Computed values

Task: estimate the DFT-r2SCAN result for AlIrLa in P-62m, no. 189.
Answer: heat of formation -0.9 eV atom⁻¹

Task: estimate the DFT-HSE06 result for O11SrTa4 in P6322, no. 182.
Answer: heat of formation -3.1 eV atom⁻¹

Q: What does vdW-DF2 give for CrCs4S4 in I-42m, no. 121 (remark: doubtful: it includes the strain energy of another functional's geometry)?
A: The heat of formation is -1.3 eV atom⁻¹.

Task: estimate the HSE06+D3(BJ) result for a sheet of AgSeO3 in P21/m (1 layer) (remark: doubtful: it includes the strain energy of another functional's geometry).
Answer: heat of formation -0.2 eV atom⁻¹

Task: estimate the DFT (LDA) result for CdMgS3SeZn2 in Cm, no. 8 (remark: doubtful: it includes the strain energy of another functional's geometry).
Answer: heat of formation -0.9 eV atom⁻¹

Q: What does DFT (LDA) give for TiMoN in P4/nmm (remark: doubtful: it includes the strain energy of another functional's geometry)?
A: The heat of formation is -1.3 eV atom⁻¹.

Experimentally, CdSe (hexagonal, P63mc) has a formation enthalpy of -0.7504 eV/atom (298 K).
Task: estimate the AM05 result for CdSe in P42/mnm, no. 136 (remark: doubtful: it includes the strain energy of another functional's geometry).
Answer: heat of formation -0.6 eV atom⁻¹

Q: What does DFT-HSE06 give for Ta2WGe3Si3 in C2 (remark: doubtful: it includes the strain energy of another functional's geometry)?
A: The heat of formation is -0.3 eV atom⁻¹.

Task: estimate the MS-B86bl result for Al2FeLaO6 in R3, no. 146 (remark: not the ground state; doubtful: it includes the strain energy of another functional's geometry).
Answer: heat of formation -2.6 eV atom⁻¹

Q: What does PET-MAD-S 1.6 (machine-learned potential) give for MgAgCu2 in I4/mmm?
A: The heat of formation is 0.0 eV atom⁻¹.

As measured, O4SiZn2 (R-3) has a formation enthalpy of -1636.7 kJ/mol (298 K).
Task: estimate the BEEF-vdW result for O4SiZn2 in I-42m, no. 121.
Answer: heat of formation -2.1 eV atom⁻¹

Q: What does WC give for C14 Laves phase ScTc2 in P63/mmc (remark: doubtful: it includes the strain energy of another functional's geometry)?
A: The heat of formation is -0.3 eV atom⁻¹.

Q: What does DFT-PBEsol give for AlN3Sc2 in C2/m, no. 12?
A: The heat of formation is -1.7 eV atom⁻¹.

Task: estimate the PET-OMAD-S (machine-learned potential) result for B6Ge2Ir6Sn in Fmmm, no. 69.
Answer: heat of formation -0.1 eV atom⁻¹

Task: estimate the MACE-MPA-0 (machine-learned potential) result for AuS3Ta in Cmcm, no. 63.
Answer: heat of formation -0.5 eV atom⁻¹

Task: estimate the MACE-MPA-0 (machine-learned potential) result for Al5P4Sb in Imm2, no. 44.
Answer: heat of formation -0.5 eV atom⁻¹